Simulation summary

Task: estimate the DFT-PBEsol result for RuCu (Pmma) (remark: without LO-TO splitting).
Answer: highest phonon wavenumber at q = 0 (without LO–TO splitting) 272 cm⁻¹

Q: What does optB88-vdW give for GeSb3 (R-3m) (remark: without LO-TO splitting)?
A: The highest phonon wavenumber at q = 0 (without LO–TO splitting) is 162 cm⁻¹.

Q: What does MEAM (force field) give for L12 FePd3 (at 2.5 gigapascals) (remark: without LO-TO splitting)?
A: The highest phonon wavenumber at q = 0 (without LO–TO splitting) is 204 cm⁻¹.

Q: What does DFT (LDA) give for AgCu4Sn (F-43m) (remark: without LO-TO splitting)?
A: The highest phonon wavenumber at q = 0 (without LO–TO splitting) is 341 cm⁻¹.

Task: estimate the BLYP result for ordered Cd0.25Zn0.75O (P-4m2) (remark: without LO-TO splitting).
Answer: highest phonon wavenumber at q = 0 (without LO–TO splitting) 511 cm⁻¹

Q: What does DFT-r2SCAN give for Mg4RhAg (P4/mmm) (remark: without LO-TO splitting)?
A: The highest phonon wavenumber at q = 0 (without LO–TO splitting) is 342 cm⁻¹.

Q: What does MACE-MPA-0 (machine-learned potential) give for pyrochlore Lu2V2O7 (+2.4% strain along the [110] axis, no transverse cell relaxation) (remark: without LO-TO splitting)?
A: The highest phonon wavenumber at q = 0 (without LO–TO splitting) is 630 cm⁻¹.

Q: What does SevenNet-l3i5 (machine-learned potential) give for LaNi2Sn (R-3m) (remark: without LO-TO splitting)?
A: The highest phonon wavenumber at q = 0 (without LO–TO splitting) is 200 cm⁻¹.